Calculated properties

crystal	method	remark	log10 of the forward rate constant in s⁻¹ (200 °C)	log10 of the forward rate constant in s⁻¹ (300 °C)	log10 of the forward rate constant in s⁻¹ (400 °C)	log10 of the backward rate constant in s⁻¹ (300 °C, per site at unit coverages)
bond scission of adsorbed CH3C(CH2)(CH3)NH2 that gives CH3C(CH)(CH3)NH2* and H* on ruthenium (0001)	harmonic transition-state theory on optB88-vdW//rev-vdW-DF2	the same calculation in rev-vdW-DF2 missed its lab check on barriers	10.1	10.7	11.1	7.1